1. orthorhombic La₂BiTe (Cmme, #67): HSEsol calculated electronic band gap 0.00 eV
2. monoclinic Pb₂CPNIBr (Pm, #6): vdW-DF-C09 orientationally averaged effective hole mass (harmonic average) 0.755 m_0